Q: What does DFT-HSE06 give for C10H11N3O5 (P-1)?
A: The calculated minimum direct band gap is 3.27 eV and the calculated E_g (with SOC) is 3.26 eV.

Q: What does DFT-r2SCAN give for Ca6MgAg2 (Immm)?
A: The ρλ product along the least favorable axis is 27.3 ×10⁻¹⁶ Ω m².